At the r2SCAN+rVV10 level, monoclinic (P21/c) ZrO2 with Y on 6.25% of the cation sites and compensating vacancies on 1.56% of the O sites (clamped to the polar phase's (001) plane at +2% biaxial strain, in its own lowest orientation, one quasi-random Zr30Y2O63 cell) (remark: not checked against measurements) shows a computed band gap (counting any defect levels) of 4.01 eV.